DFT results

Zn₂BaO₃ (space group Immm) by WC → orientationally averaged effective hole mass (harmonic average) 0.873 m_0
Ge₂H₆O₂S (space group Cmcm) by MS0 → orientationally averaged effective hole mass (harmonic average) 1.635 m_0
Na3ClI2 (space group Imm2) by TASK (remark: doubtful) → orientationally averaged effective hole mass (harmonic average) 2.035 m_0
NbOBr3 (space group Aem2) by r²SCAN+D3(BJ) (remark: doubtful) → orientationally averaged effective hole mass (harmonic average) 1.823 m_0
CO₂ (space group Pbcn), at 6 GPa by EV93 (remark: doubtful) → orientationally averaged effective hole mass (harmonic average) 2.240 m_0
C10H10O2S2 (space group C2/c), -1.5% biaxial strain in the (010) plane by r²SCAN+D3(BJ) (remark: doubtful) → orientationally averaged effective hole mass (harmonic average) 3.744 m_0
fcc Ar (space group Fm-3m) by sX-LDA (remark: doubtful) → orientationally averaged effective hole mass (harmonic average) 2.742 m_0
Sr3CaO4 (space group Pm-3m) by AM05+U → orientationally averaged effective hole mass (harmonic average) 0.844 m_0
Hf₂In₄SiO₁₂ (space group P1) by r2SCAN (remark: doubtful) → orientationally averaged effective hole mass (harmonic average) 2.038 m_0
C₁₂H₈AgN₅O₃ (space group C2) by HISS+SOC (remark: doubtful) → orientationally averaged effective hole mass (harmonic average) 4.909 m_0
SnK₂As₂ (space group Ibam) by PBEsol → orientationally averaged effective hole mass (harmonic average) 1.237 m_0
HfAu₂BaS₄ (space group I222) by MS0 → orientationally averaged effective hole mass (harmonic average) 0.627 m_0
paraelectric thiourea (CH₄N₂S), -1.2% uniaxial strain along [001] by rVV10 → orientationally averaged effective hole mass (harmonic average) 1.189 m_0, total energy per atom referenced to zero strain 0.118 meV per atom, longitudinal stress in uniaxial tension (+) or compression (−) -0.283 GPa
ZnLiNaS₂ (space group P3m1), +1.5% biaxial strain in the (0001) plane, other dimensions held by rSCAN → orientationally averaged effective hole mass (harmonic average) 0.792 m_0, total energy per atom referenced to zero strain 3.028 meV per atom, half-trace of the in-plane stress tensor (compression negative) 1.845 GPa
Al3BAs4 (space group R3m) by r2SCAN → orientationally averaged effective hole mass (harmonic average) 0.212 m_0
ordered In₀.₂Al₀.₄Ga₀.₄Sb (space group P1) by r2SCAN → orientationally averaged effective hole mass (harmonic average) 0.127 m_0, energy relative to the ordered Imm2 structure -0.695 meV per atom